First-principles data

TASK gives Mg on In's site near the interface of amorphous HfO2 on amorphous In3GaZn2O8 (3.2 Å into the amorphous In3GaZn2O8 from interface 1) (remark: one site in one model; one charge is only metastable; the glass itself may hold the carrier; the same calculation in HSE06 missed its lab check) a transition level above valence band of amorphous In3GaZn2O8 (0/-1) of -0.21 eV.

HSE gives oxygen vacancy near the a-Al2O3/a-In3GaZn2O8 interface (site with 1 Ga, 1 In and 2 Zn neighbors in amorphous In3GaZn2O8, 6.8 Å away from interface 1) (remark: one site in one model; a metastable level; the glass itself may hold the carrier; includes a wider rearrangement of the stack; not converged with the cell's size; this method missed its lab check) a transition level above valence band of amorphous In3GaZn2O8 (+1/0) of 2.08 eV, a transition level below conduction band of amorphous In3GaZn2O8 (+1/0) of 0.18 eV, a transition level above valence band of amorphous Al2O3 (+1/0) of 1.96 eV and a transition level below conduction band of amorphous Al2O3 (+1/0) of 3.48 eV.